Calculated properties

[r²SCAN] orthorhombic KBiHf2O6 in Amm2, #38: lattice constant a = 8.236 Å, lattice constant b = 5.765 Å, lattice constant c = 5.904 Å, density = 8.306 g/cm³, mean distance to the nearest neighbour = 2.129 Å
[HSE06] cubic MgCr5Te8 in F-43m, #216: net moment = 1.14 μB per atom
[SevenNet-l3i5 (machine-learned potential)] rhombohedral La5P4Sb in R-3m, #166: volume = 29.0 Å³ per atom
[BEEF-vdW] cubic Cu3IrCd8 in Pm-3m, #221: bulk modulus = 50 GPa